p(2×2) asymmetric-dimer reconstruction of clean Si(100), N atom (bonded to 2 C and Ta; one of 3 alike) of intact adsorbed Ta(NMe2)5, coverage 0.85 per nm² | HSE06 ΔSCF on r²SCAN+rVV10 geometries (remark: not checked against measurements; partly dissociated, with a bond stretched by over 18%; at best metastable, as a reacted form is lower; less sure, as electrons probably drifted into a level that the hole pulls down) | core-level N 1s binding-energy shift (relative to N bonded to 2 C and Ta in gaseous Ta(NMe2)5, 1.45, 1.45 and 2.04 Å from its heavy neighbours) 2.10 eV
OH-terminated α-Al2O3(0001) with 15.3 bridging OH nm⁻², band of the O-H stretch of OH bonded to two Al (the lower in wavenumber of 2 such; one mode per cell) at the reacting site before the step O-H* + SiMe2(NMe2)2 → O-SiMe2(NMe2)* + HNMe2, 1.4 nm² cell | PBEsol (remark: not checked against measurements; rough, from few k-points) | infrared intensity per cell, sum of the two in-plane polarizations 27 km/mol